DFT results

cubic TiV4W (F-43m), (001)-plane biaxial strain: -2% by DFT (r2SCAN) -> lowest zone-centre optic mode frequency (negative when imaginary) 116.1 1/cm
half-Heusler TiIrAs (F-43m), pressure: 2 GPa by PET-OMAD-S (machine-learned potential) (remark: without LO-TO splitting) -> highest-frequency Γ mode without LO–TO splitting 258 1/cm
Au2In3Sn (R3m) by DFT (PBEsol) -> formation energy from the elements -0.23 eV atom⁻¹
monoclinic BaSrLa2I10 (C2) by DFT (PBEsol) -> electron band mass 1.06 m_0
monoclinic Be2Si2P3Sb (C2) by PBEsol+SOC -> cell volume per atom 18.1 Å3/atom
rhombohedral Sn4SSeTe2 (R-3m) by DFT (r2SCAN) (remark: without LO-TO splitting) -> highest-frequency Γ mode without LO–TO splitting 188 1/cm
FeNi2MgN (P4/mmm) by vdW-DF-C09 -> net magnetization 0.38 μ_B/atom
cubic WSe3 (Pm-3m), (001)-plane biaxial strain: +1.6% by vdW-DF-cx -> cell volume per atom 30.3 Å3/atom